DFT results

crystal	space group	functional	remark	energy of mixing from SrEuGe4 and SrEuSi4 in the I-4m2 structure [meV/atom]
SrEuSi3Ge	Imm2	DFT (r2SCAN)	doubtful: it includes the strain energy of another functional's geometry	11.21